Computed values

compound; symmetry; system; method; result
trigonal CdZrCSe(11-20) slab; P3m1; 6.0 Å film; GGA-PBE; "nearest-neighbor distance averaged over all atoms 2.201 Å; slab thickness between the outermost nuclei 4.741 Å; separation of the closest pair of atoms 1.925 Å"
rutile (titanium dioxide); -; (100) surface, 9.2 Å film; GGA-PBEsol; "nearest-neighbor distance averaged over all atoms 1.847 Å; slab thickness between the outermost nuclei 8.805 Å; separation of the closest pair of atoms 1.828 Å"
monoclinic Na4ZrCO6(100) slab; C2; 9.3 Å film; GGA-PBE; "nearest-neighbor distance averaged over all atoms 1.825 Å; slab thickness between the outermost nuclei 7.689 Å; separation of the closest pair of atoms 1.293 Å"
L11 silver antimony telluride(11-20) slab; -; 6.4 Å film; GGA-PBEsol; "nearest-neighbor distance averaged over all atoms 2.874 Å; slab thickness between the outermost nuclei 4.265 Å; separation of the closest pair of atoms 2.831 Å"
potassium chloride; -; (001)-cut slab, about 12 Å thick, with Tl for the outermost K; GGA-PBEsol; "nearest-neighbor distance averaged over all atoms 3.042 Å; vertical distance between the top and bottom atoms 9.373 Å; first-neighbor distance from a substitutional site to the film's host atoms 3.086 Å"
Th2S3-type titanium(III) oxide(100) slab; Pnma; 11.8 Å film; GGA-PBE; "nearest-neighbor distance averaged over all atoms 2.002 Å; slab thickness between the outermost nuclei 12.43 Å; separation of the closest pair of atoms 1.849 Å"
trigonal In2SeS; P-3m1; ultrathin sheet, 1 layer; PBE+D3(BJ); "nearest-neighbor distance averaged over all atoms 2.597 Å; vertical distance between the top and bottom atoms 5.287 Å; unit-cell parameter a 3.944 Å"
trigonal Mg2ZnSTe2(11-20) slab; P3m1; 4.3 Å film; GGA-PBE; "nearest-neighbor distance averaged over all atoms 2.514 Å; slab thickness between the outermost nuclei 3.035 Å; separation of the closest pair of atoms 2.290 Å"
rhombohedral ferrous chloride; R-3m; ultrathin sheet, 2 layers; rev-vdW-DF2; "nearest-neighbor distance averaged over all atoms 2.449 Å; vertical distance between the top and bottom atoms 8.726 Å; average spacing between adjacent layers 5.901 Å"
hexagonal Sn2SbBr(11-20) slab; P-6m2; 8.5 Å film; GGA-PBEsol; "nearest-neighbor distance averaged over all atoms 2.952 Å; slab thickness between the outermost nuclei 6.616 Å; separation of the closest pair of atoms 2.900 Å"
Fe2CoNi; P4/mmm; (110) surface, 6.1 Å film; GGA-PBEsol; "nearest-neighbor distance averaged over all atoms 2.377 Å; slab thickness between the outermost nuclei 4.136 Å; separation of the closest pair of atoms 2.323 Å"
Co4Pt2Ni; C2/m; (100) surface, 8.5 Å film; GGA-PBEsol; "nearest-neighbor distance averaged over all atoms 2.414 Å; slab thickness between the outermost nuclei 7.312 Å; separation of the closest pair of atoms 2.322 Å"